Task: estimate the r²SCAN+U result for 2H delafossite CoAgO2.
Answer: electric field gradient Vzz at Ag -16.3 ×10²¹ V/m², EFG asymmetry (Ag) 0.00, electric field gradient Vzz at Co -0.23 ×10²¹ V/m², EFG asymmetry (Co) 0.00, absolute value of eQV_zz/h at the cobalt nucleus 2.35 MHz and highest ν_NQR(Co) 0.503 MHz

Task: estimate the DFT (r2SCAN) result for LaBSe3 (P21/c).
Answer: electric field gradient Vzz at La 7.69 ×10²¹ V/m², EFG asymmetry (La) 0.25, absolute value of eQV_zz/h at the lanthanum nucleus 38.3 MHz, highest ν_NQR(La) 8.16 MHz, electric field gradient Vzz at B -1.96 ×10²¹ V/m² and EFG asymmetry (B) 0.21